Compound & System & Theory & Remark & Arrhenius activation energy of molecular desorption at 400 °C [eV] & log10 of the rate coefficient for molecular desorption in s⁻¹ at 250 °C & log10 of the rate coefficient for molecular desorption in s⁻¹ at 400 °C & log10 of the rate coefficient for molecular desorption in s⁻¹ at 550 °C \\
\hline
amorphous Si$_3$N$_4$ film surface with NH$_2$ and NH site densities of 4.3 and 4.3 nm⁻², respectively & MoO2Cl2 adsorbed on a full inhibitor layer of benzoic acid (bound by PhCOOH + NH2* → C7H5O2* + NH3; 4.3 per nm²), less one molecule per cell,, supercell area of 1.16 nm² & transition-state theory on optB88-vdW//r²SCAN+rVV10 & not checked against measurements; one patch of a glass that a learned potential made; the slab has a lower form; with estimated vibrations & 0.62 & 10.4 & 11.8 & 12.6 \\
m-ZrO$_2$($\bar{1}$11) hydroxylated with 4.5 bridging OH nm⁻² & MoO2Cl2 adsorbed on a full inhibitor layer of ethanol (bound by EtOH + OH* → C2H5O* + H2O; 4.5 per nm²), less one molecule per cell,, supercell area of 1.33 nm² & transition-state theory on ωB97M-V//r²SCAN+rVV10 & not checked against measurements; with estimated vibrations & 2.30 & -3.5 & 1.5 & 4.6 \\